1. Si(ads) on the Fe2P-type Pd2Si(11-20) surface (Pd termination), lowest-energy termination, no surface reconstruction: DFT (r2SCAN) (remark: not checked against measurements; the vibrations may not be converged with the k-points; a lower path may exist; no saddle was resolved above the path's highest minimum; the saddle point is unconfirmed; this ideal face wouldn't be stable in equilibrium; the crystal distorts easily, so it may depend on the cell; may be far off, as the crystal is nearly unstable; an unusually large prefactor, for which the harmonic approximation is untested) Vineyard attempt frequency (along [001]) 2200 THz